Calculated properties

According to PBEsol on r2SCAN geometries, Re solute in W₂C (P-31m) (chemical potentials bounded by the elemental phases or spontaneous vacancy formation, competing compounds not considered) (remark: the same calculation in r2SCAN missed its lab check) has an equilibrium activation energy of diffusion by W vacancies, from its most stable site (W-rich) of 4.42 eV and an equilibrium activation energy of diffusion by W vacancies, from its most stable site (C-rich) of 4.32 eV.